First-principles data

r2SCAN+rVV10 predicts that CoRhAl2 intermetallic (Fm-3m) has a shear modulus of elasticity of 104 GPa and a Young's modulus E of 265 GPa. r2SCAN predicts that Hf8Zr8C12F9 (P-3m1) has a total magnetic moment per atom of 0.00 Bohr magnetons per atom. r2SCAN gives a (011)-oriented surface of TmV17B36 (thulium vanadium boride) (Cmmm) an E_surf of 2.12 J/m². r2SCAN predicts that Bi2TeO6 (P212121) has a shear modulus of elasticity of 17 GPa and a Young's modulus E of 47 GPa. r2SCAN gives K6HgPt(HSO3)2(SO3)2Cl4 (P1) a total magnetic moment per atom of 0.00 Bohr magnetons per atom. r2SCAN+rVV10 predicts that Na2MgSnSe4 (I-42m) has a total magnetic moment per atom of 0.00 Bohr magnetons per atom. r2SCAN predicts that Zr10Ga4Sn3N (P31m) (no spin) has a calculated density of 7.20 g cm⁻³, a cohesive energy of the solid of 5.35 eV atom⁻¹ and a DOS at the Fermi level of 0.446 per eV per atom. the study of adsorption in HSE06 (starting from r2SCAN's structures) gives the (110) surface of PdCl2 (Pnnm) (slab: large) a CO adsorption energy (HSE06) of -0.02 eV. r2SCAN+rVV10 gives In13Ni9Co6Cs2Sb4 (R-3m) a calculated density of 7.78 g cm⁻³, a ΔE vs. competing phases of 101 meV per atom, a cohesive energy of the solid of 3.72 eV atom⁻¹ and a DOS at the Fermi level of 0.39 per eV per atom. PBEsol predicts that ScZrN2 (scandium zirconium nitride) (Cmmm) has an E_form of -2.04 eV atom⁻¹. r2SCAN+rVV10 predicts that CaHf2N3 (P63/mmc) has a V/N of 12.5 Å³ per atom. r2SCAN predicts that Sc2IF5 (Cmmm) has an ε_∞ (r2SCAN) of 2.53. r2SCAN+rVV10 gives NaZn3GaS5 (sodium zinc gallium sulfide) (P2_13) an E_form of -0.98 eV atom⁻¹. r2SCAN gives Ra3Ge4Se (I4/mcm) (no spin) a calculated density of 6.40 g cm⁻³ and a cohesive energy of the solid of 3.79 eV atom⁻¹. r2SCAN predicts that Hf5Au10Zn3In2 intermetallic (I4/mmm) has an E_form of -0.46 eV atom⁻¹. r2SCAN gives Ag2FeO4 (silver iron oxide) (Fd-3m) a calculated density of 6.34 g cm⁻³, a ΔE vs. competing phases of 88 meV per atom and a cohesive energy of the solid of 3.74 eV atom⁻¹.